crystal & space group & system & functional & result \\
\hline
PtAl$_2$V$_2$Te$_7$ & P3m1, no. 156 & - & r2SCAN+D4 & formation enthalpy -0.5 eV/atom \\
YIn$_2$Ga$_3$O$_9$ & P6$_3$cm, no. 185 & temperature: 300 & DFT-r2SCAN & highest principal lattice thermal conductivity (LTC) at 300 K from an r2SCAN phonon BTE calculation 14.72 W/(m·K); κ$_L$ (avg., isotopically pure, 300 K, r2SCAN-BTE) 13.37 W/(m·K); four-phonon scattering rate of heat-carrying phonons normalized to their total rate at 300 K (Boltzmann equation, r2SCAN functional) 6.1 %; phonon mean free path at 50% cumulative lattice thermal conductivity at 300 K (BTE, r2SCAN) 81.1 nm; r2SCAN-BTE κ$_l$ ∥ a at 300 K 12.58 W/(m·K); κ$_{ph}$(300 K) parallel to b from the Peierls–Boltzmann equation at the r²SCAN level 12.58 W/(m·K) \\
Be$_7$SnTe$_8$ & P3m1, no. 156 & (0001)-oriented surface & DFT-PBEsol & surface formation energy 0.2 J m-2 \\
SrLaZrTaO4N2 & P21 & gap: HSE06, wavelength: 775, thickness: 500 & r2SCAN with independent particles and HSE06's gap, at long wavelengths & static refractive index in the independent-particle approximation 2.35; zero-frequency birefringence at the independent-particle level 0.054 \\